1. polar orthorhombic (Pca21) HfO2, clamped to the polar phase's (001) plane at 0% biaxial strain, in its own lowest orientation: HSE06 on r²SCAN+rVV10 geometries (remark: not checked against measurements) total energy difference with respect to the Pca2_1 ferroelectric film 0.0 meV per formula unit